Computed values

PBE0-D3(BJ) on r2SCAN+rVV10 geometries predicts that the reaction Si-H + H2O → Si-OH + H2 of one molecule with one Si-H bond in a-SiCN:H with 39 at.% H (modeled as Si36N22C28H54) (one site selected as typical, initial bond length 1.49 Å, attacked Si linked to 1 H and 3 C, leaving-group H to 1 Si) (remark: not checked against measurements; the glass is a bond-switching model) has an energy of the molecule beside the bond before it reacts (relative to the free gas and the empty glass) of -0.32 eV.
r2SCAN+rVV10 gives the reaction Si-O + HF → Si-F + H-O of one molecule with one Si-O bond in porous organosilicate glass (SiCOH) with a CH3:Si ratio of 2:3 (Si27C18O45H54 model) (one site picked for a low-lying TS, d(Si–O) = 1.64 Å, ∠Si–O–Si = 128°, attacked Si bound to 3 O + 1 C, leaving O to 2 Si) (remark: not checked against measurements; the glass is a bond-switching model) an energy of the molecule beside the bond before it reacts (relative to the free gas and the empty glass) of -0.39 eV.
r2SCAN on r2SCAN+rVV10 geometries gives the reaction Si-O + HF → Si-F + H-O of one molecule with one Si-O bond in glassy Si4O5N2 (one site picked for a low-lying TS, d(Si–O) = 1.64 Å, ∠Si–O–Si = 125°, attacked Si bound to 3 O + 1 N, leaving O to 2 Si) (remark: not checked against measurements; a learned potential made the glass) an energy of the molecule beside the bond before it reacts (relative to the free gas and the empty glass) of -0.16 eV.
r2SCAN+rVV10 gives the reaction La-O + H2O → La-OH + H-O of one molecule with one La-O bond in amorphous La2Si2O7 (at one 2.64 Å bond picked as typical, with the attacked La bonded to 8 O, and the leaving O to 1 Si and 3 La at angles of 94°, 98° and 113° to the bond) (remark: not checked against measurements; a learned potential made the glass; other bonds change too; the search is unsure in glasses with a metal) an energy of the molecule beside the bond before it reacts (relative to the free gas and the empty glass) of -0.96 eV.
r2SCAN+rVV10 predicts that the reaction Si-O + NH3 → Si-NH2 + H-O of one molecule with one Si-O bond in amorphous SiOCN with 11 at.% H (Si40O40N18C10H14 model) (for cleavage of one typical 1.63 Å bond between the Si under attack (bound to 1 O, 2 N, 1 C) and the departing O (bound to 2 Si, bond angle 114°)) (remark: not checked against measurements; the glass is a bond-switching model) has an energy of the molecule beside the bond before it reacts (relative to the free gas and the empty glass) of -0.74 eV.
r2SCAN on r2SCAN+rVV10 geometries gives the reaction P-O + H2O → P-OH + H-O of one molecule with one P-O bond in phosphosilicate glass with one P to eight Si (modelled as Si32P4O74) (at one 1.59 Å bond picked as typical, with the attacked P bonded to 4 O, and the leaving O to 2 P at an angle of 133° to the bond) (remark: not checked against measurements; the glass is a bond-switching model) an energy of the molecule beside the bond before it reacts (relative to the free gas and the empty glass) of -0.38 eV.
PBE0-D3(BJ) on r2SCAN+rVV10 geometries predicts that the reaction Si-OH + HF → Si-F + H2O of one molecule with one Si-OH bond in amorphous SiO2 with one OH group to six Si (modelled as Si36O75H6) (at one 1.62 Å bond picked for a low transition state, with the attacked Si bonded to 4 O, and the leaving O to 1 H and 1 Si at an angle of 122° to the bond) (remark: not checked against measurements; the glass is a bond-switching model; counted from a lower form of the glass) has an energy of the molecule beside the bond before it reacts (relative to the free gas and the empty glass) of -0.43 eV.
r2SCAN on r2SCAN+rVV10 geometries gives the reaction Si-O + H2O → Si-OH + H-O of one molecule with one Si-O bond in glassy CaMgSi2O6 (for a representative 1.68 Å bond between the Si under attack (bound to 4 O) and the leaving-group O (bound to 2 Si and 1 Ca, at 89° and 124° to the bond)) (remark: not checked against measurements; a learned potential made the glass; other bonds change too; the search is unsure in glasses with a metal; includes a lasting rearrangement of the glass) an energy of the molecule beside the bond before it reacts (relative to the free gas and the empty glass) of 0.65 eV.
rev-vdW-DF2 on r2SCAN+rVV10 geometries gives the reaction Hf-O + H2O → Hf-OH + H-O of one molecule with one Hf-O bond in glassy Hf2Si2O5N2 (one scissile bond of 2.21 Å selected for a low-lying transition state, with 6 O around the target Hf and 3 Hf around the leaving O, whose other bonds are at 99° and 137° to it) (remark: not checked against measurements; a learned potential made the glass; other bonds change too; the search is unsure in glasses with a metal) an energy of the molecule beside the bond before it reacts (relative to the free gas and the empty glass) of -1.63 eV.
r2SCAN on r2SCAN+rVV10 geometries predicts that the reaction B-O + NH3 → B-NH2 + H-O of one molecule with one B-O bond in BPSG dielectric containing three boron and two phosphorus atoms per 14 silicon atoms (represented by Si28B6P4O75) (single representative site, bond length 1.35 Å, bond angle 149° at the leaving O, nearest neighbors 3 O for the attacked B and 1 B and 1 Si for the leaving O) (remark: not checked against measurements; the glass is a bond-switching model; other bonds change too) has an energy of the molecule beside the bond before it reacts (relative to the free gas and the empty glass) of -0.53 eV.
r2SCAN+rVV10 gives the reaction Si-O + HBr → Si-Br + H-O of one molecule with one Si-O bond in glassy SiO2 (single reaction site picked for a low TS: breaking bond 1.64 Å, first shell of attacked Si 4 O, first shell of leaving O 2 Si, angle at leaving atom 128°) (remark: not checked against measurements; a learned potential made the glass) an energy of the molecule beside the bond before it reacts (relative to the free gas and the empty glass) of -0.34 eV.
PBE0-D3(BJ) on r2SCAN+rVV10 geometries gives the reaction Si-O + NH3 → Si-NH2 + H-O of one molecule with one Si-O bond in OSG network (SiCOH) of composition Si32C16O48H32 whose bridging units are 25% CH2 (single reaction site picked for a low TS: breaking bond 1.62 Å, first shell of attacked Si 4 O, first shell of leaving O 2 Si, angle at leaving atom 162°) (remark: not checked against measurements; the glass is a bond-switching model) an energy of the molecule beside the bond before it reacts (relative to the free gas and the empty glass) of -0.26 eV.
r2SCAN+rVV10 gives the reaction Si-CH3 + HCl → Si-Cl + CH4 of one molecule with one Si-CH3 bond in OSG (SiCOH) with one methyl group per Si atom (modeled as Si22C22O33H66) (scissile bond of 1.85 Å chosen to give a low-energy product, attacked Si center bearing 2 O and 2 C, departing C bearing 3 H and 1 Si, angled 110°, 111° and 112° from that bond) (remark: not checked against measurements; the glass is a bond-switching model) an energy of the molecule beside the bond before it reacts (relative to the free gas and the empty glass) of 0.01 eV.
r2SCAN+rVV10 gives the reaction Ti-O + H2O → Ti-OH + H-O of one molecule with one Ti-O bond in glassy SrTiO3 (single site picked for low TS energy, d(Ti–O) = 1.76 Å, attacked Ti coordination 5 O, leaving O coordination 1 Ti + 2 Sr, angles to the bond at that O = 96°, 141°) (remark: not checked against measurements; a learned potential made the glass; other bonds change too; the search is unsure in glasses with a metal) an energy of the molecule beside the bond before it reacts (relative to the free gas and the empty glass) of -0.63 eV.
PBE0-D3(BJ) on r2SCAN+rVV10 geometries predicts that the reaction Si-Si + HCl → Si-Cl + H-Si of one molecule with one Si-Si bond in hydrogenated amorphous silicon carbide (a-SiC:H, 42 at.% H, Si40C44H60 cell) (at one 2.28 Å bond selected for low transition-state energy, attacked Si coordinated by 2 C and 2 Si, leaving Si by 3 C and 1 Si, its other bonds at 103°, 112° and 117° to the breaking bond) (remark: not checked against measurements; the glass is a bond-switching model) has an energy of the molecule beside the bond before it reacts (relative to the free gas and the empty glass) of 0.06 eV.
PBE0-D3(BJ) on r2SCAN+rVV10 geometries gives the reaction Si-O + H2O → Si-OH + H-O of one molecule with one Si-O bond in glassy MgSiO3 (at one 1.55 Å bond chosen for a low-energy saddle point, where the Si under attack has 4 O neighbours and the leaving O has 1 Si and 1 Mg, its other bond lying at 151° to this one) (remark: not checked against measurements; a learned potential made the glass; other bonds change too; the search is unsure in glasses with a metal) an energy of the molecule beside the bond before it reacts (relative to the free gas and the empty glass) of -0.50 eV.
r2SCAN+rVV10 predicts that the reaction Si-O + HCl → Si-Cl + H-O of one molecule with one Si-O bond in FSG (SiOF) with 7 at.% F (modeled as Si36F8O68) (at one 1.62 Å bond picked for a low product, with the attacked Si bonded to 1 F and 3 O, and the leaving O to 2 Si at an angle of 135° to the bond) (remark: not checked against measurements; the glass is a bond-switching model) has an energy of the molecule beside the bond before it reacts (relative to the free gas and the empty glass) of -0.40 eV.
r2SCAN+rVV10 predicts that the reaction Si-O + HF → Si-F + H-O of one molecule with one Si-O bond in glassy Al2SiO5 (at one 1.57 Å bond chosen for a low-energy saddle point, where the Si under attack has 4 O neighbours and the leaving O has 1 Si and 1 Al, its other bond lying at 121° to this one) (remark: not checked against measurements; a learned potential made the glass; other bonds change too; the search is unsure in glasses with a metal) has an energy of the molecule beside the bond before it reacts (relative to the free gas and the empty glass) of -0.37 eV.
PBE0-D3(BJ) on r2SCAN+rVV10 geometries predicts that the reaction Si-H + NH3 → Si-NH2 + H2 of one molecule with one Si-H bond in a-SiN:H with 20 at.% H (Si44N62H26 model) (one typical 1.48 Å bond, first coordination shell of the target Si: 1 × H at 1.48 Å and 3 × N at 1.73, 1.74, 1.81 Å, leaving H 1-fold coordinated by Si) (remark: not checked against measurements; the glass is a bond-switching model; includes a lasting rearrangement of the glass) has an energy of the molecule beside the bond before it reacts (relative to the free gas and the empty glass) of -0.28 eV.
r2SCAN on r2SCAN+rVV10 geometries gives the reaction Si-O + HF → Si-F + H-O of one molecule with one Si-O bond in a-SiOC (9 at.% C, H-free, Si42C10O64 supercell) (one site picked for a low-lying TS, d(Si–O) = 1.7 Å, ∠Si–O–Si = 125°, attacked Si bound to 3 O + 1 C, leaving O to 2 Si) (remark: not checked against measurements; the glass is a bond-switching model) an energy of the molecule beside the bond before it reacts (relative to the free gas and the empty glass) of -0.29 eV.
r2SCAN+rVV10 gives the reaction Si-O + H2 → Si-H + H-O of one molecule with one Si-O bond in amorphous carbon-doped silicon oxide (SiCOH) with a methyl/Si molar ratio of one third (represented by Si30C10O55H30) (site selected as typical, Si–O distance 1.61 Å, first shell of 4 O for the attacked Si and 2 Si for the leaving O, Si–O–Si = 142°) (remark: not checked against measurements; the glass is a bond-switching model) an energy of the molecule beside the bond before it reacts (relative to the free gas and the empty glass) of -0.10 eV.
r2SCAN+rVV10 predicts that the reaction B-N + NH3 → B-NH2 + H-N of one molecule with one B-N bond in amorphous sp²-bonded BN (at one 1.48 Å bond picked for a low transition state, with the attacked B bonded to 3 N, and the leaving N to 3 B at angles of 102° and 143° to the bond) (remark: not checked against measurements; the glass is a bond-switching model) has an energy of the molecule beside the bond before it reacts (relative to the free gas and the empty glass) of -1.36 eV.
r2SCAN on r2SCAN+rVV10 geometries predicts that the reaction Si-O + H2O → Si-OH + H-O of one molecule with one Si-O bond in glassy Na2Si2O5 (one typical site, d(Si–O) = 1.58 Å, ∠Si–O–X = 92°, 108° and 132° to this bond, attacked Si coordination 4 O, leaving O coordination 1 Si + 3 Na) (remark: not checked against measurements; a learned potential made the glass; other bonds change too; the search is unsure in glasses with a metal) has an energy of the molecule beside the bond before it reacts (relative to the free gas and the empty glass) of 0.32 eV.
rev-vdW-DF2 on r2SCAN+rVV10 geometries predicts that the reaction Si-Si + NH3 → Si-NH2 + H-Si of one molecule with one Si-Si bond in amorphous Si44O66 (SiOₓ, x = 1.5) (cleaving one typical 2.33 Å bond, attacked Si center with 3 O and 1 Si ligands, leaving Si with 1 O and 3 Si, angles to the bond at the leaving atom 104°, 108° and 114°) (remark: not checked against measurements; the glass is a bond-switching model; other bonds change too) has an energy of the molecule beside the bond before it reacts (relative to the free gas and the empty glass) of -0.20 eV.